| compound | space group | system | theory | remark | result |
|---|---|---|---|---|---|
| TaNbAl6 | C2/m | (010) surface, 5.8 Å film | PBE | - | density of states within about 0.2 eV of the Fermi energy 0.662 states/eV per atom |
| TaCr2 | P63/mmc | (10-10) surface, 8.4 Å film | PBEsol | doubtful | density of states within about 0.2 eV of the Fermi energy 1.258 states/eV per atom |
| Li | - | (110)-cut slab, ~7 Å thick | LDA | - | density of states within about 0.2 eV of the Fermi energy 0.528 states/eV per atom |
| orthorhombic CoPtNi(010) slab | Imm2, no. 44 | t_film = 5.4 Å | PBE | doubtful | density of states within about 0.2 eV of the Fermi energy 1.862 states/eV per atom; spin polarization P close to the Fermi level -23.86 % |